crystal  space group  case  theory  remark  formation energy [eV]
SnGeO4  P2/c  neutral H interstitial, 24-atom cell, from the pure elements  DFT (PBEsol)  -  1.13
BaSrAl8  C2/m  neutral Al vacancy (site 2 of 3), 30-atom cell, from the pure elements  DFT (PBE)  -  1.20
Ta2AsP  Imm2  neutral Ta vacancy (next to 4 As and 2 P), 36-atom cell, from the pure elements  SCAN  doubtful: it includes the strain energy of another functional's geometry  3.60
ZnSiO₃ ilmenite  -  neutral Zn-on-Si antisite defect (Zn_Si), 40-atom cell, from the pure elements  MACE-MPA-0 (machine-learned potential)  -  6.28